First-principles data

compound  space group  system  theory  remark  result  experiment
Zn5S4Se  R3m  -0.75% uniaxial strain along [11-20]  DFT (PBE)  -  V/N 20.8 Å³/atom  -
Se  R-3m, No. 166  at 1 GPa  DFT-LDA  doubtful: it includes the strain energy of another functional's geometry  enthalpy difference with respect to the P3221 structure 63.50 meV atom⁻¹  -
B3 Co4  C2/c, No. 15  -  PET-OMat-S (machine-learned potential)  -  B0 260 GPa  -
Fe4 Nb1 Sc1  P-6m2, No. 187  at 5 GPa  DFT (PBE)  -  electronic density of states near the Fermi level (within about 0.4 eV) 1.058 states/eV per atom; spin polarization near the Fermi level -4.87 %; maximum spin magnetic moment on a single atom 1.666 μ_B  -
O8 Si3 Ti1  Cmmm, No. 65  -  r2SCANh  -  calculated energy gap 3.20 eV  -
S4 Se2 W3  -  freestanding sheet, -1.2% biaxial strain in its plane  HSE06@PBE  doubtful  ionisation energy 5.40 eV  -
ordered In1.5Ga0.5O3  R3, No. 146  -1.5% biaxial strain in the (0001) plane  PET-OMat-S (machine-learned potential)  -  strain-induced change in total energy 5.403 meV atom⁻¹; average of the two in-plane principal stresses (tension taken as positive) -4.793 GPa  -
Co1 Cu1 In1  P3m1, No. 156  -1% biaxial strain in the (0001) plane  DFT-LDA  -  cell parameter a 4.152 angstrom; c 5.242 angstrom; density ρ 10.07 g/cm3; mean nearest-neighbor separation 2.530 angstrom; minimum first-shell distance around Co 2.526 angstrom; longest Co bond length in the first coordination shell 3.012 angstrom  -
Cd1 Co1 F4  Cmmm, No. 65  -  DFT (PBEsol)  -  net magnetic moment μ 0.50 μB per atom  -
Bi1 I6 Sb1  -  freestanding sheet  DFT (PBE)  -  calculated minimum vertical band gap 2.459 eV  -
ZrO2  Pca21  -2.4% uniaxial strain along [100]  GLLB-SC  -  calculated energy gap 6.91 eV  unstrained ZrO2 (phase not stated): band gap = 5.6 eV (nominal reported gap)
Cd1 Pb1 S2  R-3m, No. 166  -  DFT (PBE)  -  VRH shear modulus G 23.71 GPa; Hill-averaged Young's modulus 63.07 GPa; C11 91.69 GPa; C12 48.31 GPa; C13 45.81 GPa  -
C1 N2 Ti3  Immm, No. 71  -  DFT (PBE)  -  electronic density of states near the Fermi level (within about 0.2 eV) 0.370 states/eV per atom; directionally averaged bare plasma frequency 6.059 eV; ρ × λ (directional average) 8.376 10⁻¹⁶ Ω m²  -
Al1 As1 In1 N1  P3m1, No. 156  on the lattice of InGaNAs  DFT (r2SCAN)  -  calculated energy gap 0.00 eV  -
Nb1 Se4 Tl3  I-43m, No. 217  on the lattice of Tl3VSe4  revPBE  -  me* 1.19 m0  -
Ge6 N11 Y3  P4bm, No. 100  +1.5% biaxial strain in the (001) plane, other dimensions held  DFT (PBEsol)  -  mean nearest-neighbor separation 1.907 angstrom; minimum first-shell distance around N 1.789 angstrom; longest N bond length in the first coordination shell 1.874 angstrom  -